The reaction Si-CH3 + H2O → Si-OH + CH4 of one molecule with one Si-CH3 bond in low-k organosilicate glass (SiCOH) with a 1:1 CH3:Si ratio (Si22C22O33H66 supercell) (product geometry, one site chosen for a low TS energy (before reaction: bond length 1.85 Å, Si under attack bound to 2 O and 2 C, departing C bound to 3 H and 1 Si at 111°, 111° and 113° from the bond)) was studied in r²SCAN+rVV10 (remark: the glass is a bond-switching model), where its Bader atomic charge Q of the attacked silicon centre equals 3.15 e and its AIM charge on the oxygen atom from the reactant molecule equals -1.46 e.